In8Te2Se3S3 in Cm was studied in SevenNet-l3i5+D3(BJ) (machine-learned potential), where its bulk modulus B equals 25 GPa. Within hybrid DFT (HSE06), the (001) surface of InCrO3 in Pnma (10.3 Å film) (remark: not the ground state) is found to have an ionization potential of 6.2 eV. Within MS1, Hf substituting for Sr in BaSr2Pd in Cmcm (1 in 12) is found to have an electronic density of states near the Fermi level (within about 0.4 eV) of 0.877 states/eV per atom. Within hybrid DFT (HSE06), neutral antisite Ag on the In sublattice (Ag(In)) (10-fold site) in Ag₄In₈Sr in C2/m, no. 12 (relative to the pure elements, supercell of 26 atoms) (remark: doubtful: it includes the strain energy of another functional's geometry) is found to have a defect formation enthalpy ΔHf of -0.4 eV. Within DD-RSH-CAM, Pt at the Ni position (Pt(Ni)) in F₆HgNi in R3̄, no. 148 (substituted fraction x = 1/4) is found to have a theoretical largest spacing between adjacent energy levels near the Fermi level of 3.825 eV and a theoretical occupied-unoccupied gap of 3.825 eV. FeHf₄ in I4/m, no. 87 was studied in LDA+SOC, where its magnetization M equals 0.0 μB/atom. Within hybrid DFT (HSE06), MnFe5Pt2Ni8 in P1 is found to have a magnetization M of 1.6 μB/atom. Co₃Ga₂GeSn in C2/c, no. 15 was studied in DFT (r2SCAN), where its crystallographic density Dx equals 8.611 g/cm^3, its average nearest-neighbour interatomic distance equals 2.425 angstrom, its a equals 5.839 angstrom, its b-axis lattice constant equals 11.55 angstrom, its unit-cell edge length c equals 5.809 angstrom and its β (conventional cell) equals 91.26 °. Within hybrid DFT (HSE06), a (112̄0)-oriented surface of H₆K₂NiPd in P3̄m1, no. 164 (8.4 Å thick layer) (remark: doubtful: it includes the strain energy of another functional's geometry) is found to have a surface energy σ of 0.3 J m-2. Ni₅Pt₄ in I4/mmm, no. 139 was studied in DFT (r2SCAN), where its heat of formation equals -0.1 eV per atom. Within DFT (r2SCAN), C substituting for O (site 3 of 8) in SiO2 in P1 (1 in 32) (remark: doubtful: it includes the strain energy of another functional's geometry) is found to have a substitutional energy of 7.9 eV. Within DFT (r2SCAN), the (100) surface of CsCNSe in Pnma (12.1 Å film) is found to have a conduction band minimum below the vacuum level of 1.1 eV.